Simulation summary

According to PBE0-D3(BJ)//ωB97X-D3(BJ), the dipolar dissociation (DD) channel e⁻ + YI2 → I⁻ + [YI]⁺ + e⁻ (gas phase) (remark: not checked against measurements) has a minimum energy thermochemically required for the reaction at 0 K of 7.03 eV. According to rev-vdW-DF2, SiF3N(CH3)2 adsorbate on the silicon-terminated (112) face of tetragonal-phase WSi2 has a shortest adsorbate-to-substrate N–Si bond distance of 2.12 Å, a length of the C–N bond in the adsorbed state of 1.50 Å, a length of the N–Si bond in the adsorbed state of 1.77 Å and a longest Si–F bond in the adsorbed species of 1.59 Å. According to r²SCAN with HSE06 band edges, magnesium-site titanium in Zn7MgSe8 (space group F-43m) (ordered structure, atoms exchanged with the bulk elements) (remark: not checked against measurements) has a formation energy with the Fermi level at midgap of 0.90 eV and an equilibrium charge state for a mid-gap Fermi level of 1 e. At the HSE06 level, NH3 on S's site in free-standing monolayer 2H-MoS2 (remark: such values missed their lab check) shows a (+/2+) defect level above the top of the valence band of -0.46 eV, a (+/2+) defect level below the bottom of the conduction band of 2.68 eV and a (+2/+1) transition level referenced to vacuum of -6.83 eV. At the ωB97M-V/SMD//B3LYP-D4 with no outer waters level, the [Zn(NH3)5]2+ cation in aqueous media (trigonal-bipyramidal coordination, total spin 0) shows a highest occupied MO energy of -10.129 eV, a LUMO eigenvalue (state may have diffuse character) of 0.687 eV, an implicit solvation energy of -801.1 kJ/mol and an electric dipole moment with respect to the center of mass of 0.20 D. At the rev-vdW-DF2//r²SCAN+rVV10 level, the reaction Ru(C6H6)(chd) → Ru(chd)* + C6H6* (Ru(C6H6)(chd) = (benzene)(1,3-cyclohexadiene)ruthenium) at a full inhibitor layer of aniline (bound by aniline → C6H6N* + ½ H2; 4.5 per nm²), less one molecule per cell, on clean (100)-oriented TiN surface (surface cell area 1.78 nm²) (remark: not checked against measurements; from a constrained structure, not a true saddle) shows an ETS − E(separated reactants) of 2.69 eV and a change in transition-state energy due to the inhibitor (inhibited − uninhibited, most favorable site on each) of 3.39 eV. According to r²SCAN, the bcc W(110) surface with randomly deposited C at a coverage of 7.9 atoms/nm² after annealing (sample-averaged (N = 2), 114 Å² surface area per cell) has an average interfacial W-C bond length (added atoms to substrate) of 2.15 Å. At the r²SCAN+rVV10//rev-vdW-DF2 level, CCHCHCHCCHC* dissociation into CCHCHCHC* and CHC* on Ni(111) (remark: the same calculation in rev-vdW-DF2 missed its lab check) shows an activation barrier relative to the adsorbed reactant of 1.02 eV. According to RPBE on r²SCAN geometries, Zn_i diffusion in tantalum monocarbide (TaC) (space group Fm-3m) (remark: not checked against measurements) has a migration barrier in all three dimensions of 2.10 eV and a solution energy at the highest saddle point, relative to bulk Zn of 10.30 eV. According to RPBE//rev-vdW-DF2, Al/Ir-terminated IrAl(110): Al(Me-amd)(C2H5)2* -> Al(C2H5)2* + Me-amd* (Me-amd: N,N'-dimethylacetamidinate) has an activation barrier relative to the adsorbed reactant of 0.14 eV and an ETS − E(gas-phase reactant) of 0.13 eV. At the RPBE//r²SCAN+rVV10 level, the etch step HF(g) → F (on 3 Mo) + H (on 3 Mo) (HF breaking its H-F bond) on bare molybdenum (110) facet (1.12 nm² supercell) (remark: not checked against measurements) shows a reactant adsorption energy before reaction (negative means binding) of -0.03 eV and a reaction energy from the separated reactants to the product of -1.47 eV. According to RPBE on r²SCAN geometries, Ru migration by the vacancy mechanism in HfB2 (space group P6/mmm) (on Hf's site, paired with a vacancy of Hf) (remark: not checked against measurements; may not be converged with the cell's size) has a vacancy–solute binding energy, positive for attraction of 0.60 eV.